Simulation summary

compound  system  method  remark  result
antipolar Pbca HfO2 co-doped with 6.25% V on the cation sublattice and 3.12% N on the anion sublattice  stress-free, one quasi-random Hf30V2O62N2 cell  r2SCAN+rVV10  -  volume per cation 32.58 Å³
non-polar orthorhombic (Pbcn) HfO2 with Ce on 12.5% of the cation sites, with the dopants filling adjacent cation planes in turn, normal to the polar phase's b axis  stress-free, Hf28Ce4O64 cell  r2SCAN+rVV10  -  volume per cation 36.99 Å³
polar orthorhombic (Pca21) Hf0.5Zr0.5O2 with Sb on 18.8% of the cation sites and compensating vacancies on 4.69% of the O sites  stress-free, one quasi-random Hf13Zr13Sb6O61 cell, lowest unconstrained path found for polarization reversal in 32 formula units  r2SCAN+rVV10  -  average volume per cation in the transition-state structure 34.24 Å³; calculated energy gap (at the transition state) 2.75 eV
wurtzite Al0.75Sc0.25N with Ga on 16.7% of the cation sites  stress-free, one quasi-random Al28Sc12Ga8N48 cell  r2SCAN+rVV10  -  volume per cation 22.79 Å³; axial ratio c/a 1.565; internal parameter u averaged over the cell 0.3883
magnesium and tin co-doped zinc blende AlN, 4.17 at.% Mg and 4.17 at.% Sn on the cation sublattice  stress-free, one quasi-random Al44Mg2Sn2N48 cell  r2SCAN+rVV10  -  volume per cation 21.31 Å³
wurtzite BeO with Zn on 33.3% of the cation sites  stress-free, one quasi-random Be32Zn16O48 cell  r2SCAN+rVV10  -  volume per cation 16.54 Å³; axial ratio c/a 1.621; internal parameter u averaged over the cell 0.3778
polar orthorhombic (Pca21) Hf0.5Zr0.5O2 with Mg on 3.12% of the cation sites and compensating vacancies on 1.56% of the O sites  (111) film at -1% biaxial strain, one quasi-random Zr16Hf15MgO63 cell, uniform polarization reversal with the polar and spacer layers swapping roles  r2SCAN+rVV10  -  average volume per cation in the transition-state structure 33.42 Å³; calculated energy gap (at the transition state) 4.35 eV
orthorhombic Pca2_1 ZrO2 with Al and Ga on 6.25% and 6.25% of the cation sites and compensating V_O on 3.12% of the O sites  stress-free, one quasi-random Zr28Al2Ga2O62 cell  r2SCAN+rVV10  the polar phase is strongly distorted  volume per cation 33.56 Å³; mean polar off-site displacement of the anion sublattice from fluorite 0.173 Å
Hf0.5Zr0.5O2 in the tetragonal P42/nmc structure with Gd replacing 6.25% of the cations, charge-balanced by vacancies on 1.56% of the O sites  clamped to the polar phase's (001) plane at +3% biaxial strain, in its own lowest orientation, one quasi-random Hf15Zr15Gd2O63 cell  r2SCAN+rVV10  the tetragonal cell is distorted, and is tetragonal only on average  volume per cation 35.42 Å³; mean of the two in-plane normal stresses (positive in tension) 9.4 GPa
wurtzite GaN with 8.33% Gd on the cation sublattice  (0001) film at +1% biaxial strain, one quasi-random Ga44Gd4N48 cell  r2SCAN+rVV10  -  volume per cation 23.97 Å³; axial ratio c/a 1.587; internal parameter u averaged over the cell 0.3822; mean of the two in-plane normal stresses (positive in tension) 3.7 GPa
GaN, layered hexagonal structure, planar layers (constrained)  clamped to the wurtzite phase's (0001) plane at 0% biaxial strain  r2SCAN+rVV10  -  volume per cation 22.08 Å³; axial ratio c/a 1.590; mean of the two in-plane normal stresses (positive in tension) -19.5 GPa
polar orthorhombic (Pca21) HfO2  (011) film at -3% biaxial strain, uniform polarization reversal through the tetragonal structure  r2SCAN+rVV10  -  average volume per cation in the transition-state structure 32.23 Å³; calculated energy gap (at the transition state) 5.15 eV
wurtzite AlN with 8.33% Gd on the cation sublattice  (0001) film at -3% biaxial strain, one quasi-random Al44Gd4N48 cell, uniform polarization reversal through the layered hexagonal structure  r2SCAN+rVV10  4f levels left out  average volume per cation in the transition-state structure 21.87 Å³; transition-state c/a ratio 1.739; calculated energy gap (at the transition state) 2.73 eV
tetragonal (P42/nmc) HfO2 doped with Ca on 3.12% of the cation sites, with compensating vacancies on 1.56% and uncompensated vacancies on 1.56% of the O sites  stress-free, one quasi-random Hf31CaO62 cell  r2SCAN+rVV10  the tetragonal cell is distorted, and is tetragonal only on average  volume per cation 33.12 Å³
HfO2 in the tetragonal P42/nmc structure with Ba replacing 3.12% of the cations, charge-balanced by vacancies on 1.56% of the O sites  clamped to the polar phase's (111) plane at -3% biaxial strain, in its own lowest orientation, one quasi-random Hf31BaO63 cell  r2SCAN+rVV10  the tetragonal cell is distorted, and is tetragonal only on average  volume per cation 32.86 Å³; mean of the two in-plane normal stresses (positive in tension) -7.5 GPa
HfO2 in the tetragonal P42/nmc structure with B replacing 12.5% of the cations, charge-balanced by vacancies on 3.12% of the O sites  stress-free, one quasi-random Hf28B4O62 cell  r2SCAN+rVV10  the tetragonal cell is distorted, and is tetragonal only on average  volume per cation 32.24 Å³